First-principles data

compound & system & method & remark & result \\
\hline
otherwise clean GaAs(111)A-2×2 & reaction PH3(g) + CH3* → PH2* + CH4(g) (exchange with a surface group; the molecule's H atom bonds to the surface group's C atom, and the rest of the molecule stays on the surface) at a surface Ga atom, a neighbouring As bears H, 1.66 nm² cell & transition-state theory on ωB97M-V//r2SCAN+rVV10 & not checked against measurements & log10 r (r in s⁻¹ per free site), from the gas phase at 1 Torr and 400 °C -3.9; log10 r (r in s⁻¹ per free site), from the gas phase at 1 Torr and 550 °C -2.8; log10 r (r in s⁻¹ per free site), from the gas phase at 1 Torr and 700 °C -2.0; common logarithm of the rate constant in s⁻¹ for the adsorbed reactant to cross the barrier at 400 °C 2.0; common logarithm of the rate constant in s⁻¹ for the adsorbed reactant to cross the barrier at 550 °C 3.8; common logarithm of the rate constant in s⁻¹ for the adsorbed reactant to cross the barrier at 700 °C 5.0 \\
bare (110) facet of InAs & etch step CF3I(g) → CF3 (on 1 In) + I (on 1 As) (CF3I breaking its C-I bond), 1.57 nm² surface cell & transition-state theory on rev-vdW-DF2//r2SCAN+rVV10 & not checked against measurements & log10 r (r in s⁻¹ per free site) from the gas phase at 1 Torr, 25 °C -3.9; log10 r (r in s⁻¹ per free site) from the gas phase at 1 Torr, 250 °C -1.5; log10 r (r in s⁻¹ per free site) from the gas phase at 1 Torr, 600 °C 0.0; lg(k/s⁻¹) at 25 °C, reactant already adsorbed -1.0; lg(k/s⁻¹) at 250 °C, reactant already adsorbed 4.8; lg(k/s⁻¹) at 600 °C, reactant already adsorbed 8.0 \\
amorphous-state HfOF₂ & ligand transfer F* + SiHCl(CH3)2 → Cl* + SiHF(CH3)2, which hands Cl to a top Hf atom (originally bonded to 6 F), 1.39 nm² surface cell & transition-state theory on ωB97M-V//r2SCAN+rVV10 & r2SCAN+rVV10 missed its lab check on barriers; a higher saddle may lie on the way; one site of one small amorphous model; the barrier may be largely the molecule's release from another site & log10 r (r in s⁻¹ per free site) from the gas phase at 1 Torr, 150 °C -1.0; log10 r (r in s⁻¹ per free site) from the gas phase at 1 Torr, 250 °C -0.8; log10 r (r in s⁻¹ per free site) from the gas phase at 1 Torr, 350 °C -0.6; lg(k/s⁻¹) at 150 °C, reactant already adsorbed -0.2; lg(k/s⁻¹) at 250 °C, reactant already adsorbed 2.1; lg(k/s⁻¹) at 350 °C, reactant already adsorbed 3.7 \\
H-covered InP(001)-2×2 & reaction SiH4(g) + H* → SiH3* + H2(g) (exchange with a surface group; the molecule's H atom bonds to the surface group's H atom, and the rest of the molecule stays on the surface) at a surface P atom, one H on each dimer, 1.39 nm² cell & transition-state theory on RPBE//r2SCAN+rVV10 & not checked against measurements & log10 r (r in s⁻¹ per free site), from the gas phase at 1 Torr and 400 °C -6.6; log10 r (r in s⁻¹ per free site), from the gas phase at 1 Torr and 550 °C -4.6; log10 r (r in s⁻¹ per free site), from the gas phase at 1 Torr and 700 °C -3.2 \\
α-cristobalite SiO₂(101) terminated by 4.9 non-geminal single silanol groups per nm² & reaction O-SiHMe(OEt)* + O3 → O-SiMe(OEt)(OOOH)* (oxidant's insertion; following O-H* + SiHMe(OEt)2 → O-SiHMe(OEt)* + EtOH; the grafted Si is bonded to one O of the surface), 1.63 nm² surface cell & transition-state theory on ωB97M-V//r2SCAN+rVV10 & not checked against measurements; one determinant describes ozone poorly & log10 r (r in s⁻¹ per free site), from the gas phase at 1 Torr and 100 °C -3.9; log10 r (r in s⁻¹ per free site), from the gas phase at 1 Torr and 200 °C -2.7; log10 r (r in s⁻¹ per free site), from the gas phase at 1 Torr and 300 °C -1.9; log10 r (r in s⁻¹ per free site), from the gas phase at 1 Torr and 400 °C -1.3; common logarithm of the rate constant in s⁻¹ for the adsorbed reactant to cross the barrier at 100 °C 3.2; common logarithm of the rate constant in s⁻¹ for the adsorbed reactant to cross the barrier at 200 °C 5.0 \\
(0001) face of β-Si₃N₄ carrying 6.0 Si–H and 6.0 NH per nm² & etch step (*N)2(*NH)SiH + H2O(g) → (*N)(*NH)SiH(OH) + *NH (H2O breaking the Si-N back bond (to *N)), 1.50 nm² surface cell & transition-state theory on rev-vdW-DF2//r2SCAN+rVV10 & r2SCAN+rVV10 missed its lab check on barriers & log₁₀ of the barrier-crossing rate (s⁻¹ per free site) from the gas phase at 25 °C and 1 Torr -14.9; log₁₀ of the barrier-crossing rate (s⁻¹ per free site) from the gas phase at 250 °C and 1 Torr -7.8; log₁₀ of the barrier-crossing rate (s⁻¹ per free site) from the gas phase at 600 °C and 1 Torr -3.8; log10 of the rate constant in s⁻¹ for passage from the adsorbed state through the TS at 25 °C -10.0; log10 of the rate constant in s⁻¹ for passage from the adsorbed state through the TS at 250 °C -0.7; log10 of the rate constant in s⁻¹ for passage from the adsorbed state through the TS at 600 °C 4.2 \\
H/Ge(111) at a coverage of one H on every top-layer Ge atom & etch step (*Ge)SiH(OH)2 + HF(g) → *GeH + SiHF(OH)2(g) (HF breaking the last Si-Ge back bond), 1.25 nm² surface cell & transition-state theory on HSE06-D3(BJ)//r2SCAN+rVV10 with a ωB97M-V cluster correction & r2SCAN+rVV10 missed its lab check on barriers & log₁₀ of the barrier-crossing rate (s⁻¹ per free site) from the gas phase at 25 °C and 1 Torr -16.9; log₁₀ of the barrier-crossing rate (s⁻¹ per free site) from the gas phase at 250 °C and 1 Torr -8.5; log₁₀ of the barrier-crossing rate (s⁻¹ per free site) from the gas phase at 600 °C and 1 Torr -4.0; log10 of the rate constant in s⁻¹ for passage from the adsorbed state through the TS at 25 °C -13.1; log10 of the rate constant in s⁻¹ for passage from the adsorbed state through the TS at 250 °C -2.0; log10 of the rate constant in s⁻¹ for passage from the adsorbed state through the TS at 600 °C 3.9 \\
bare GaSb(110) & reaction Ga(CH3)3(g) → Ga(CH3)2* + CH3* (dissociative adsorption; Ga(CH3)2 goes to the Sb atom and CH3 to the Ga atom) at two bonded surface atoms (bare Ga and bare Sb), 1.58 nm² surface cell & transition-state theory on ωB97M-V//r2SCAN+rVV10 & r2SCAN+rVV10 missed its lab check on barriers & log10 r (r in s⁻¹ per free site), from the gas phase at 1 Torr and 400 °C 3.6; log10 r (r in s⁻¹ per free site), from the gas phase at 1 Torr and 550 °C 2.8; log10 r (r in s⁻¹ per free site), from the gas phase at 1 Torr and 700 °C 2.3; common logarithm of the rate constant in s⁻¹ for the adsorbed reactant to cross the barrier at 400 °C 10.5; common logarithm of the rate constant in s⁻¹ for the adsorbed reactant to cross the barrier at 550 °C 10.7; common logarithm of the rate constant in s⁻¹ for the adsorbed reactant to cross the barrier at 700 °C 10.9 \\
otherwise clean AlN(101̄0) surface & reaction SiH4(g) + NH2* → NH(SiH3)* + H2(g) (exchange with a surface group; the two bonds swap partners) at a surface Al atom, neighbouring N atom carrying H, lateral cell area 1.23 nm² & transition-state theory on r2SCAN+rVV10 & not checked against measurements; other bonds change too & log10 r (r in s⁻¹ per free site), from the gas phase at 1 Torr and 1100 °C -1.6; log10 r (r in s⁻¹ per free site), from the gas phase at 1 Torr and 1350 °C -1.0; log10 r (r in s⁻¹ per free site), from the gas phase at 1 Torr and 1600 °C -0.6; common logarithm of the rate constant in s⁻¹ for the adsorbed reactant to cross the barrier at 1100 °C 7.6; common logarithm of the rate constant in s⁻¹ for the adsorbed reactant to cross the barrier at 1350 °C 8.4; common logarithm of the rate constant in s⁻¹ for the adsorbed reactant to cross the barrier at 1600 °C 9.1 \\
3C-SiC(001)-2x1, H-covered except at the site & reaction SiHCl3(g) → SiCl3* + H* (dissociative adsorption) at the two atoms of one dimer (bare Si and bare Si), 1.52 nm² surface cell & transition-state theory on rev-vdW-DF2//r2SCAN+rVV10 & r2SCAN+rVV10 missed its lab check on barriers & log10 r (r in s⁻¹ per free site), from the gas phase at 1 Torr and 1100 °C 1.6; log10 r (r in s⁻¹ per free site), from the gas phase at 1 Torr and 1350 °C 1.7; log10 r (r in s⁻¹ per free site), from the gas phase at 1 Torr and 1600 °C 1.8; common logarithm of the rate constant in s⁻¹ for the adsorbed reactant to cross the barrier at 1100 °C 11.1; common logarithm of the rate constant in s⁻¹ for the adsorbed reactant to cross the barrier at 1350 °C 11.3 \\
F/Si(110) at a coverage of one F on every top-layer Si atom & etch step (*Si)(*SiF)2SiF + HCl(g) → (*Si)(*SiF)SiClF + *SiHF (HCl breaking the Si-Si chain bond), 1.25 nm² surface cell & transition-state theory on rev-vdW-DF2//r2SCAN+rVV10 & r2SCAN+rVV10 missed its lab check on barriers & log₁₀ of the barrier-crossing rate (s⁻¹ per free site) from the gas phase at 25 °C and 1 Torr -23.4; log₁₀ of the barrier-crossing rate (s⁻¹ per free site) from the gas phase at 250 °C and 1 Torr -12.1; log₁₀ of the barrier-crossing rate (s⁻¹ per free site) from the gas phase at 600 °C and 1 Torr -6.0; log10 of the rate constant in s⁻¹ for passage from the adsorbed state through the TS at 25 °C -16.9; log10 of the rate constant in s⁻¹ for passage from the adsorbed state through the TS at 250 °C -4.7 \\
hydroxylated α-Al2O3(0001), with 15.3 bridging OH per nm² & reaction (O)2Al(OiPr)* + H2O → (O)2Al(OH)* + iPrOH (co-reactant's ligand exchange; following O-H* + AlMe2(OiPr) → O-AlMe(OiPr)* + CH4 and then O-H* + O-AlMe(OiPr)* → (O)2Al(OiPr)* + CH4; the grafted Al is bonded to two O and one OH of the surface), 1.37 nm² cell & transition-state theory on HSE06-D3(BJ)//r2SCAN+rVV10 & r2SCAN+rVV10 missed its lab check on barriers; the products lie above the transition state & log10 r (r in s⁻¹ per free site), from the gas phase at 1 Torr and 100 °C 0.0; log10 r (r in s⁻¹ per free site), from the gas phase at 1 Torr and 200 °C 0.4; log10 r (r in s⁻¹ per free site), from the gas phase at 1 Torr and 300 °C 0.6; log10 r (r in s⁻¹ per free site), from the gas phase at 1 Torr and 400 °C 0.8; common logarithm of the rate constant in s⁻¹ for the adsorbed reactant to cross the barrier at 100 °C 2.1; common logarithm of the rate constant in s⁻¹ for the adsorbed reactant to cross the barrier at 200 °C 4.3 \\